First-principles data

Formula	Space group	System	Method	Result
Lu2CdS4	Fd-3m, no. 227	-	DFT-r2SCAN	magnetic moment 0.00 Bohr magnetons per atom
UAlSi	P6_3/mmc, no. 194	-	DFT-r2SCAN	formation energy -0.35 eV per atom
Cr2WN4	Fd-3m, no. 227	-	DFT-r2SCAN	cell volume per atom 10.5 Å³ per atom
antifluorite K2S	-	-	DFT-r2SCAN	magnetic moment 0.00 Bohr magnetons per atom
LiMgSn	P-6m2, no. 187	-	DFT-PBE	mass density 3.87 g/cm3; energy of cohesion 2.31 eV per atom; N(E_F) 0.29 per eV per atom
pyrite-type OsTe2	-	no spin	DFT-r2SCAN	mass density 11.07 g/cm3; energy of cohesion 4.35 eV per atom; N(E_F) 0.02 per eV per atom
BaCu2In2Se5	P222_1, no. 17	-	HSEsol	cell volume per atom 25.1 Å³ per atom
CaYTa2N4	Pnnm, no. 58	-	DFT-r2SCAN	magnetic moment 0.00 Bohr magnetons per atom